Computed values

Task: estimate the r2SCAN result for a (010)-oriented surface of Hf₂Se₃ (hafnium selenide) in No. 11 (film thickness 3.7 Å).
Answer: density of states N(E) averaged over approximately EF ± 0.2 eV 0.467 states/eV per atom

Q: What does rev-vdW-DF2 give for La₂AsSe in No. 141?
A: The density of states N(E) averaged over approximately EF ± 0.2 eV is 0.360 states/eV per atom.

Task: estimate the r2SCAN+SOC result for Y3C in Immm.
Answer: density of states N(E) averaged over approximately EF ± 0.2 eV 1.142 states/eV per atom and average Fermi velocity 2.135 10⁵ m/s

Task: estimate the HSE06 result for the (10-10) surface of Cu2Si in P-62m (9.9 Å film).
Answer: density of states N(E) averaged over approximately EF ± 0.2 eV 0.258 states/eV per atom

Task: estimate the r2SCAN result for a (100)-oriented surface of Mg₂ZrRh intermetallic in No. 139 (film thickness 8.6 Å).
Answer: density of states N(E) averaged over approximately EF ± 0.2 eV 0.726 states/eV per atom

Q: What does PBEsol give for a (112̄0)-oriented surface of Cr₂TaNbC₄ (chromium tantalum niobium carbide) in No. 166 (film thickness 6.1 Å)?
A: The density of states N(E) averaged over approximately EF ± 0.2 eV is 0.710 states/eV per atom, the spin polarization near the Fermi level is -4.05 % and the largest atomic spin magnetic moment is 0.620 μB.

Q: What does HISS give for Fe2CoPtB2 in Fmm2 (remark: doubtful: the run may have ended in a false, metastable or unconverged electronic or spin state)?
A: The density of states N(E) averaged over approximately EF ± 0.2 eV is 0.230 states/eV per atom, the spin polarization near the Fermi level is -35.03 % and the largest atomic spin magnetic moment is 2.853 μB.

Q: What does r2SCAN give for SrAg₂GaGe (strontium silver gallium germanide) in No. 107?
A: The density of states N(E) averaged over approximately EF ± 0.2 eV is 0.370 states/eV per atom.

Task: estimate the r2SCAN result for the (0001) surface of Co2Sn3 in P63/mmc (18.9 Å film).
Answer: density of states N(E) averaged over approximately EF ± 0.2 eV 0.664 states/eV per atom

Q: What does HSE06 give for Ti2InGa in P4/mmm?
A: The density of states N(E) averaged over approximately EF ± 0.2 eV is 0.482 states/eV per atom and the average Fermi velocity is 4.366 10⁵ m/s.

Q: What does PBEsol give for MoRu₂Al intermetallic in No. 123?
A: The density of states N(E) averaged over approximately EF ± 0.2 eV is 0.572 states/eV per atom, the average Fermi velocity is 4.979 10⁵ m/s, the Voigt–Reuss–Hill shear modulus is 130.1 GPa, the aggregate Young's modulus Y (VRH) is 335.1 GPa, the elastic modulus C11 is 404.8 GPa and the elastic modulus C12 is 164.9 GPa.

Task: estimate the SOGGA result for a (100) slab of YRu₂GeSi (thickness ~8 Å, Fe replacing the outermost Ru atoms).
Answer: density of states N(E) averaged over approximately EF ± 0.2 eV 0.800 states/eV per atom, spin polarization near the Fermi level -29.72 % and largest atomic spin magnetic moment 2.228 μB

Task: estimate the HSE06 result for SrCo₂Ga₂ intermetallic in No. 139 (remark: doubtful: a missing or small moment may come from starting with too little spin, or none).
Answer: density of states N(E) averaged over approximately EF ± 0.2 eV 0.253 states/eV per atom

Task: estimate the optPBE-vdW result for a (001)-oriented surface of Ba₂AuO₄ (barium gold oxide) in No. 139 (film thickness 19.3 Å).
Answer: density of states N(E) averaged over approximately EF ± 0.2 eV 0.130 states/eV per atom

Task: estimate the PBEsol result for YScIr intermetallic in No. 189.
Answer: density of states N(E) averaged over approximately EF ± 0.2 eV 1.258 states/eV per atom, Voigt–Reuss–Hill shear modulus 22.79 GPa, aggregate Young's modulus Y (VRH) 63.74 GPa, elastic modulus C11 138.1 GPa, elastic modulus C12 88.65 GPa and elastic modulus C13 92.15 GPa

Q: What does BEEF-vdW give for the (110) surface of Ag8In3 in C2/m (7.4 Å film) (remark: doubtful)?
A: The density of states N(E) averaged over approximately EF ± 0.2 eV is 0.394 states/eV per atom.